{"compound": "Y3Sc2Al2N7", "space_group": "C2/m, monoclinic", "system": "S at the N position (next to 3 Al and 3 Y), substituted fraction x = 1/21", "method": "DFT (PBEsol)", "remark": "doubtful", "substitution energy E_sub [eV]": 0.18}
{"compound": "La12InSn3", "space_group": "P4/mmm", "system": "Al substituting for Sn (site 1 of 2), 1 in 6", "method": "r2SCAN meta-GGA", "substitution energy E_sub [eV]": 1.27}
{"compound": "AlB2-type tantalum diboride", "space_group": "P6/mmm, hexagonal", "system": "Se at the B position, substituted fraction x = 1/16", "method": "AM05", "remark": "doubtful: it includes the strain energy of another functional's geometry", "substitution energy E_sub [eV]": 7.97}
{"compound": "Y2Pt4Ga3Si", "space_group": "C222, orthorhombic", "system": "Pb at the Ga position (4-fold site), substituted fraction x = 1/9", "method": "r2SCAN+SOC", "remark": "doubtful: it includes the strain energy of another functional's geometry", "substitution energy E_sub [eV]": 2.43}
{"compound": "CZTS", "space_group": "I-4, tetragonal", "system": "Au at the Sn position, substituted fraction x = 1/4", "method": "DFT (PBEsol)", "remark": "doubtful", "substitution energy E_sub [eV]": 1.83}
{"compound": "Ba2Hf3O8", "space_group": "C2/m, monoclinic", "system": "P at the O position (site 1 of 3), substituted fraction x = 1/16", "method": "HSE06 hybrid DFT", "substitution energy E_sub [eV]": 6.47}
{"compound": "Mg3NbIr4", "space_group": "P4/mmm", "system": "Pb substituting for Mg (site 3 of 3), 1 in 12", "method": "DFT-LDA", "remark": "doubtful: it includes the strain energy of another functional's geometry", "substitution energy E_sub [eV]": 1.55}
{"compound": "TiSnSe4", "space_group": "P-3m1, trigonal", "system": "Al at the Sn position, substituted fraction x = 1/6", "method": "PET-MAD-S 1.6+D3(BJ) (machine-learned potential)", "substitution energy E_sub [eV]": -0.90}
{"compound": "Sc3ZrO6", "space_group": "P2_1/m, monoclinic", "system": "N at the O position (site 2 of 6), substituted fraction x = 1/24", "method": "HSE06 hybrid DFT", "substitution energy E_sub [eV]": 2.99}
{"compound": "NbRh2Al3", "space_group": "P4/mmm, tetragonal", "system": "Sn at the Al position (8-fold site), substituted fraction x = 1/12", "method": "r2SCAN+SOC", "remark": "doubtful: it includes the strain energy of another functional's geometry", "substitution energy E_sub [eV]": 2.34}
{"compound": "Sr5Bi3", "space_group": "P6_3/mcm, hexagonal", "system": "Pb at the Bi position, substituted fraction x = 1/12", "method": "r2SCAN+SOC", "remark": "doubtful: it includes the strain energy of another functional's geometry", "substitution energy E_sub [eV]": 0.75}
{"compound": "AuAg2Sn", "space_group": "I-4m2", "system": "In substituting for Ag (site 1 of 2), 1 in 16", "method": "optB88-vdW", "remark": "doubtful: it includes the strain energy of another functional's geometry", "substitution energy E_sub [eV]": 0.51}
{"compound": "Sc2Ni5Cu5", "space_group": "Pmmm, orthorhombic", "system": "La at the Sc position (next to 10 Cu and 8 Ni), substituted fraction x = 1/4", "method": "HSE06 hybrid DFT", "remark": "doubtful: it includes the strain energy of another functional's geometry", "substitution energy E_sub [eV]": -0.41}
{"compound": "Ba2F2BrI", "space_group": "P4mm", "system": "Te substituting for Br, 1 in 4", "method": "PET-OMat-S (machine-learned potential)", "substitution energy E_sub [eV]": 2.96}
{"compound": "Sc3Ru2In3", "space_group": "P-62m, hexagonal", "system": "Ga at the In position, substituted fraction x = 1/9", "method": "MACE-MPA-0 (machine-learned potential)", "substitution energy E_sub [eV]": -0.25}
{"compound": "Sr2GeTe4", "space_group": "Ama2, orthorhombic", "system": "P at the Te position (site 3 of 3), substituted fraction x = 1/16", "method": "PET-OMAD-S (machine-learned potential)", "substitution energy E_sub [eV]": 1.51}